Computed values

PBE0-D3(BJ)//ωB97X-D3(BJ) predicts that CBr2⁺ formation from gas-phase CHBr2 (e⁻ + CHBr2 → CBr2⁺ + H + 2e⁻) (remark: not checked against measurements) has a thermochemical threshold energy at 0 K of 12.45 eV.

ωB97M-V//ωB97X-D3(BJ) predicts that the gas-phase ligand exchange MoOCl4 + Al(C2H5)3 → MoO(C2H5)Cl3 + Al(C2H5)2Cl has a Eckart tunneling factor at the highest transition state (100 °C) of 1, a Eckart tunneling factor at the highest transition state (200 °C) of 1, a Eckart tunneling factor at the highest transition state (300 °C) of 1 and a Eckart tunneling factor at the highest transition state (400 °C) of 1.